Crystal, Symmetry, System, Method, Remark, Result
rocksalt zinc(II) oxide, -, +0.5% uniaxial strain along [001], AM05, -, strain energy Es 0.094 meV atom⁻¹; uniaxial normal stress (compression negative) 0.586 GPa
Bi4 Se1 Te5, R-3m, -1.6% uniaxial strain along [1-100], r2SCAN+rVV10, -, strain energy Es 1.481 meV atom⁻¹; uniaxial normal stress (compression negative) -0.866 GPa
carbon (C), Fd-3m, +3.38% shear strain between [001] and [110], PET-OMAD-S (machine-learned potential), -, strain energy Es 10.76 meV atom⁻¹; shearing stress (τ) 18.67 GPa
Br2 Cl4 In1 Li1 Na2, P1, -1.6% uniaxial strain along [100], LDA, -, strain energy Es 0.653 meV atom⁻¹; uniaxial normal stress (compression negative) -0.538 GPa
PtNi5 intermetallic, P-6m2, +1.5% biaxial strain in the (0001) plane, HSE06, doubtful, "strain energy Es 3.718 meV atom⁻¹; average in-plane normal stress (+ tensile, − compressive) 5.194 GPa"
rhombohedral perovskite potassium niobium oxide, -, +2% biaxial strain in the (11-20) plane, r2SCAN+D3(BJ), -, "strain energy Es 7.806 meV atom⁻¹; average in-plane normal stress (+ tensile, − compressive) 4.653 GPa"
tetragonal BaPbO3, I4/mcm, -1% biaxial strain in the (100) plane, optPBE-vdW, -, "strain energy Es 2.060 meV atom⁻¹; average in-plane normal stress (+ tensile, − compressive) -1.837 GPa"
MgZnO2, P-6m2, +0.8% uniaxial strain along [1-100], PBEsol, -, strain energy Es 0.190 meV atom⁻¹; uniaxial normal stress (compression negative) 0.758 GPa
Al3 P2 Sb1, P3m1, -0.8% uniaxial strain along [11-20], mBEEF, -, strain energy Es 0.575 meV atom⁻¹; uniaxial normal stress (compression negative) -0.969 GPa
antiperovskite Sr3PbO, -, -2% biaxial strain in the (110) plane, HSE06, -, "strain energy Es 8.675 meV atom⁻¹; average in-plane normal stress (+ tensile, − compressive) -2.672 GPa"
B2PSb, R3m, "+4.5% biaxial strain in the (11-20) plane, other dimensions held", r2SCAN, -, "strain energy Es 57.51 meV atom⁻¹; average in-plane normal stress (+ tensile, − compressive) 12.54 GPa"
tetragonal BaO2, I4/mmm, +1.5% uniaxial strain along [001], PBEsol, -, strain energy Es 1.372 meV atom⁻¹; uniaxial normal stress (compression negative) 1.753 GPa
LaAuSn intermetallic, P63mc, "+2% biaxial strain in the (0001) plane, other dimensions held", HSE06, -, "strain energy Es 12.70 meV atom⁻¹; average in-plane normal stress (+ tensile, − compressive) 3.692 GPa"
Ge2 Sn3, R3m, +3% biaxial strain in the (0001) plane, r2SCAN, -, "strain energy Es 18.27 meV atom⁻¹; average in-plane normal stress (+ tensile, − compressive) 3.086 GPa"
SiC, Imm2, "+1.6% biaxial strain in the (100) plane, other dimensions held", GFN1-xTB (tight binding), -, "strain energy Es 9.226 meV atom⁻¹; average in-plane normal stress (+ tensile, − compressive) 7.686 GPa"
sanmartinite (zinc tungstate), -, "+2.4% uniaxial strain along [001], other dimensions held", PBEsol, -, strain energy Es 5.405 meV atom⁻¹; uniaxial normal stress (compression negative) 6.468 GPa
zirconium germanate (ZrGeO4), Cmmm, -1.5% uniaxial strain along [100], SevenNet-l3i5 (machine-learned potential), -, strain energy Es 2.474 meV atom⁻¹; uniaxial normal stress (compression negative) -4.569 GPa
Br1 H4 I1 Li2 O2, Pmm2, +1% uniaxial strain along [001], r2SCAN, -, strain energy Es 0.140 meV atom⁻¹; uniaxial normal stress (compression negative) 0.313 GPa
sodium silver lithium antimonide (NaAgLiSb), P63mc, +1% biaxial strain in the (0001) plane, r2SCAN, -, "strain energy Es 1.193 meV atom⁻¹; average in-plane normal stress (+ tensile, − compressive) 0.851 GPa"
lead aluminum tantalum oxide (Pb2AlTaO6), Fm-3m, -3% biaxial strain in the (001) plane, r2SCAN, -, "strain energy Es 23.90 meV atom⁻¹; average in-plane normal stress (+ tensile, − compressive) -10.89 GPa"
rocksalt cadmium(II) sulfide, Fm-3m, +2% biaxial strain in the (111) plane, MACE-MPA-0 (machine-learned potential), -, "strain energy Es 5.767 meV atom⁻¹; average in-plane normal stress (+ tensile, − compressive) 2.167 GPa"
cesium cadmium sulfide (Cs2CdS2), Ibam, "+1.6% biaxial strain in the (010) plane, other dimensions held", LDA, -, "strain energy Es 3.061 meV atom⁻¹; average in-plane normal stress (+ tensile, − compressive) 0.904 GPa"
CuPt-ordered InAlP2, R3m, "+2% uniaxial strain along [0001], other dimensions held", MACE-MPA-0 (machine-learned potential), -, strain energy Es 4.469 meV atom⁻¹; uniaxial normal stress (compression negative) 3.000 GPa
Br1 Cl2 Cs2 Cu2 I1, Amm2, +1.5% uniaxial strain along [001], PBEsol, -, strain energy Es 0.326 meV atom⁻¹; uniaxial normal stress (compression negative) 0.228 GPa
Ac1 Cs1 Se1 Te1, R3m, +1% uniaxial strain along [11-20], MACE-MPA-0 (machine-learned potential), -, strain energy Es 0.552 meV atom⁻¹; uniaxial normal stress (compression negative) 0.404 GPa
HfTe, I41md, +4.5% shear strain between [110] and [001], HSE12s, -, strain energy Es 7.681 meV atom⁻¹; shearing stress (τ) 2.499 GPa
Bi2 Cu2 O2 S1 Se1, P4mm, +1.2% uniaxial strain along [001], MACE-MPA-0+D3(BJ) (machine-learned potential), -, strain energy Es 0.505 meV atom⁻¹; uniaxial normal stress (compression negative) 0.817 GPa
GaIn4P2As3, Imm2, "+3% biaxial strain in the (001) plane, other dimensions held", r2SCAN, -, "strain energy Es 19.46 meV atom⁻¹; average in-plane normal stress (+ tensile, − compressive) 3.713 GPa"
rubidium gold copper selenide (Rb2AuCuSe2), C2/m, +2% uniaxial strain along [001], SevenNet-0 (machine-learned potential), -, strain energy Es 1.016 meV atom⁻¹; uniaxial normal stress (compression negative) 0.469 GPa
zinc-blende BeS, F-43m, -1% biaxial strain in the (111) plane, r2SCAN+D3(BJ), -, "strain energy Es 2.517 meV atom⁻¹; average in-plane normal stress (+ tensile, − compressive) -2.559 GPa"
pyrite-type GeN2, -, +1% biaxial strain in the (001) plane, SevenNet-l3i5+D3(BJ) (machine-learned potential), -, "strain energy Es 2.830 meV atom⁻¹; average in-plane normal stress (+ tensile, − compressive) 5.007 GPa"
cubic indium(III) nitride, -, -1.5% biaxial strain in the (110) plane, vdW-DF3-opt1, -, "strain energy Es 5.479 meV atom⁻¹; average in-plane normal stress (+ tensile, − compressive) -3.558 GPa"